Calculated properties

joint attack of aqueous HF and H3O⁺ on cluster-modeled low-k organosilicate (Si(OSiH3)2(CH3)-OSiH3) with Si-O bond rupture, extra explicit H2O: 3, etchant: 1 mol/L, preassociated, mechanism: associative by PBE0-D3(BJ)/SMD//B3LYP-D4 (remark: this method missed its lab check; in ωB97M-V/SMD it lies below a neighboring minimum, so is no barrier from that side) -> Gibbs energy of the second transition state relative to the separated reactants (H transfer, 25 °C) 81.8 kJ/mol, Gibbs energy of the third transition state relative to the separated reactants (Si-O breaks, 25 °C) 65.2 kJ/mol
the aqueous cleavage of the Si-O bond of Si(OH)3-OSi(OH)2F (a cluster model of SiO2) by HF with H3O⁺, 3 further explicit waters, etchant at 1 mol/L, its parts already together, associative path by PBE0-D3(BJ)/SMD//B3LYP-D4 (remark: this method missed its lab check; in ωB97M-V/SMD it lies below a neighboring minimum, so is no barrier from that side) -> Gibbs energy of the second transition state relative to the separated reactants (H transfer, 25 °C) 46.3 kJ/mol, Gibbs energy of the third transition state relative to the separated reactants (Si-O breaks and H transfer, 25 °C) 47.2 kJ/mol
the aqueous cleavage of the Si-O bond of Si(OSiH3)2(SiH3)-OSiH3 (a cluster model of silicon's native oxide) by H3PO4, 3 further explicit waters, etchant at 1 mol/L, associative path by ωB97M-V/C-PCM//B3LYP-D4 (remark: this method missed its lab check; in ωB97M-V/SMD it lies below a neighboring minimum, so is no barrier from that side) -> Gibbs energy of the second transition state relative to the separated reactants (Si-O breaks and H transfer, 25 °C) 75.1 kJ/mol
aqueous Si–N bond cleavage in Si(NH2)F2-N(SiH3)2 (Si3N4 cluster model) by H2O with the assistance of NH3, 3 extra explicit H2O, [etchant] = 1 M, associative pathway by LC-ωPBE-D3(BJ)/SMD//B3LYP-D4 (remark: this method missed its lab check; in ωB97M-V/SMD it lies below a neighboring minimum, so is no barrier from that side) -> Gibbs energy of the second transition state relative to the separated reactants (2 H transfers, 25 °C) 17.0 kJ/mol, Gibbs energy of the fifth transition state relative to the separated reactants (H transfer, 25 °C) -25.9 kJ/mol
the aqueous oxidation of the Ge-Si bond of GeH3-SiH3 (a cluster model of SiGe) by H2O2 with F⁻, 3 further explicit waters, etchant at 1 mol/L, its parts already together, multistep oxidation by LC-ωPBE-D3(BJ)/SMD//B3LYP-D4 (remark: this method missed its lab check; no saddle was found, so a constrained structure stands in for it) -> Gibbs energy of the second transition state relative to the separated reactants (Ge-Si breaks, 25 °C) 81.0 kJ/mol
aqueous-phase Si–F bond cleavage by H2O in a Si(SiH3)3–F cluster representing silicon after halogen etching, in neat water with 2 additional explicit waters, associative route by ωB97M-V/C-PCM//B3LYP-D4 (remark: this method missed its lab check; in ωB97M-V/SMD it lies below a neighboring minimum, so is no barrier from that side) -> Gibbs energy of the second transition state relative to the separated reactants (H transfer, 25 °C) 79.9 kJ/mol
F⁻-induced scission of the Si-Br bond of the halogen-etched Si model cluster Si(SiH3)3-Br in water, 3 extra explicit H2O, [etchant] = 1 M, associative pathway by DLPNO-CCSD(T)/CBS//B3LYP-D4 plus ωB97M-V/SMD solvation (remark: this method missed its lab check; no saddle was found, so a constrained structure stands in for it) -> Gibbs energy of the second transition state relative to the separated reactants (Si-Br breaks, 25 °C) -28.2 kJ/mol
the aqueous cleavage of the Si-N bond of Si(NHSiH3)2(NH2)-NH2 (a cluster model of silicon nitride) by OH⁻ with N(CH3)4⁺, 3 further explicit waters, etchant at 1 mol/L, its parts already together, associative path by LC-ωPBE-D3(BJ)/SMD//B3LYP-D4 (remark: this method missed its lab check; in ωB97M-V/SMD it lies below a neighboring minimum, so is no barrier from that side) -> Gibbs energy of the second transition state relative to the separated reactants (H transfer, 25 °C) 24.3 kJ/mol
H3PO4-induced splitting of AlF2(H2O)-NHAl(OH)2(H2O) (AlN model cluster) at its Al–N bond under aqueous conditions, 3 added explicit waters, c(etchant) = 1 mol/L, via initial addition of the new group to the metal by r²SCAN-D4/SMD//B3LYP-D4 (remark: this method missed its lab check; no saddle was found, so a constrained structure stands in for it; includes the metal's uptake of water; the metal may hold too few waters; forms with a further bridge, which can be much lower, were left out) -> Gibbs energy of the second transition state relative to the separated reactants (Al-N breaks, 25 °C) -3.8 kJ/mol
the aqueous cleavage of the Si-O bond of Si(OH)F2-OH by HF2⁻ with NH4⁺, 3 further explicit waters, etchant at 1 mol/L, its parts already together, associative path by ωB97M-V/C-PCM//B3LYP-D4 (remark: this method missed its lab check; in ωB97M-V/SMD it lies below a neighboring minimum, so is no barrier from that side) -> Gibbs energy of the second transition state relative to the separated reactants (H transfer, 25 °C) 10.4 kJ/mol
Al–Sb bond oxidation in Al(OH)2(H2O)-SbH2 (AlSb cluster model) by aqueous H2O2, with 3 extra water molecules treated explicitly, 1 mol L⁻¹ etchant, oxidation via a multistep mechanism by LC-ωPBE-D3(BJ)/SMD//B3LYP-D4 (remark: this method missed its lab check; includes the metal's uptake of water; the metal may hold too few waters) -> Gibbs energy of the second transition state relative to the separated reactants (H transfer, 25 °C) 22.0 kJ/mol, Gibbs energy of the third transition state relative to the separated reactants (Sb-O forms, Al-Sb breaks, O-O breaks and H transfer, 25 °C) 54.1 kJ/mol
In–As bond oxidation in In(OH)2(H2O)-AsH2 (InAs cluster model) by aqueous H2O2, multi-step oxidation in 1 M etchant, no added explicit water molecules by LC-ωPBE-D3(BJ)/SMD//B3LYP-D4 (remark: this method missed its lab check; in ωB97M-V/SMD it lies below a neighboring minimum, so is no barrier from that side; includes the metal's uptake of water; the metal may hold too few waters) -> Gibbs energy of the second transition state relative to the separated reactants (2 H transfers, 25 °C) -251.4 kJ/mol
HCl-mediated splitting of the Hf–O bond in the HfF3-OSi(OH)3 cluster model of hafnium silicate in aqueous media, extra explicit H2O: 3, etchant: 1 mol/L, preassociated, pathway: metal binds incoming ligand first by ωB97M-V/SMD//B3LYP-D4 (remark: this method missed its lab check; in ωB97M-V/SMD it lies below a neighboring minimum, so is no barrier from that side; includes the metal's uptake of water; the metal may hold too few waters; forms with a further bridge, which can be much lower, were left out) -> Gibbs energy of the second transition state relative to the separated reactants (H transfer, 25 °C) -74.7 kJ/mol
Si–O bond-breaking reaction of H3PO4 with the tin silicate cluster Si(OH)3-OSn(OH)3 in water, 3 extra explicit H2O, [etchant] = 1 M, associative pathway by ωB97M-V/SMD//B3LYP-D4 (remark: this method missed its lab check; in ωB97M-V/SMD it lies below a neighboring minimum, so is no barrier from that side; includes the metal's uptake of water; the metal may hold too few waters; forms with a further bridge, which can be much lower, were left out) -> Gibbs energy of the second transition state relative to the separated reactants (H transfer, 25 °C) -19.0 kJ/mol, Gibbs energy of the fourth transition state relative to the separated reactants (H transfer, 25 °C) -2.7 kJ/mol
the aqueous cleavage of the Al-N bond of Al(OH)2(H2O)-NHAl(OH)2(H2O) (a cluster model of AlN) by acetic acid, 3 further explicit waters, etchant at 1 mol/L, a path on which the metal first binds the new group by LC-ωPBE-D3(BJ)/SMD//B3LYP-D4 (remark: this method missed its lab check; no saddle was found, so a constrained structure stands in for it; includes the metal's uptake of water; the metal may hold too few waters; forms with a further bridge, which can be much lower, were left out) -> Gibbs energy of the second transition state relative to the separated reactants (Al-N breaks, 25 °C) 27.5 kJ/mol